Calculated properties

TiSi4C5 (R3m) by PBEsol -> volume 11 Å³ per atom
Au₂AgPdIn₂ (No. 5) by MACE-MPA-0 (machine-learned potential) (remark: doubtful: the cells may differ in a second way, such as a distortion that only some of them made, so their differences needn't come from the stated change) -> shear modulus (Hill average) 19.61 GPa, Young's modulus (Hill average) 55.17 GPa
BaSrMg₂Zn₄Ge₄ (No. 12) by r²SCAN+D3(BJ)-ATM (remark: doubtful: it includes the strain energy of another functional's geometry) -> energy of mixing from SrMgZn2Ge2 and BaMgZn2Ge2 in the P-3m1 structure 4.727 meV/atom
HfZr₂VN₄ (No. 10) by HSE06 -> density of states within about 0.2 eV of the Fermi level 0.173 states/eV per atom, spin polarisation near the Fermi level -37.42 %, largest spin moment on one atom 2.036 μB